Task: estimate the one-shot HSE06 on r2SCAN+rVV10 orbitals and geometries result for a free-standing (100) film of 6 cation layers cut from rutile (P42/mnm) TiO2 (2×2 cell, with 3 HCl taken up on each face per 54 Å² cell) (remark: not checked against measurements; these methods wrongly put other TiO2 phases below rutile).
Answer: energy relative to the bulk rutile (P42/mnm) phase and free HCl at 0 K 63.5 meV per cation